Computed values

Task: estimate the r2SCAN meta-GGA result for Cu₂HfSe₅Sr₂ in No. 12 (remark: doubtful: the gap is so narrow that the bands may be inverted).
Answer: hole conductivity effective mass (directional harmonic mean) 0.473 m_e

Task: estimate the r2SCAN+rVV10 result for Ni₃Rb₂S₄ in No. 69 (remark: doubtful: it includes the strain energy of another functional's geometry).
Answer: enthalpy of formation -0.93 eV atom⁻¹

Task: estimate the HSE06 hybrid DFT result for neutral carbon at an interstitial site in InNi₆Sn in No. 187 (24-atom simulation cell).
Answer: mean density of states in a window of roughly ±0.4 eV centred on E_F 0.372 states/eV per atom

Q: What does PBEsol+DMFT give for manganese incorporated on the iron sublattice (site 2 of 2) in angelellite (As₂Fe₄O₁₁) in No. 2 (substitution level 1/8) (remark: not the ground state)?
A: The largest lasting magnetic moment of any d shell in the paramagnetic regime is 4.731 Bohr magnetons and the maximum instantaneous local moment of a d shell is 4.756 Bohr magnetons.

Task: estimate the HSE06 hybrid DFT result for a neutral vacancy on the molybdenum sublattice (site 2 of 2) in Mo₂NbSe₂Te₄ in No. 156 (36-atom simulation cell) (remark: doubtful: the cells may differ in a second way, such as a distortion that only some of them made, so their differences needn't come from the stated change).
Answer: mean density of states in a window of roughly ±0.4 eV centred on E_F 0.344 states/eV per atom

Q: What does r2SCAN+D3(BJ)-ATM give for MgRhRuZr(110) in No. 216 (4.5 Å thick layer)?
A: The vacuum work function is 4.21 eV.

Q: What does DFT (PBEsol) give for a 2D sheet of CoSTe (remark: doubtful)?
A: The vacuum work function is 4.27 eV.

Q: What does r2SCAN meta-GGA give for Nb₂Rh(100) in No. 140 (12.4 Å thick layer)?
A: The mean density of states in a window of roughly ±0.2 eV centred on E_F is 1.050 states/eV per atom.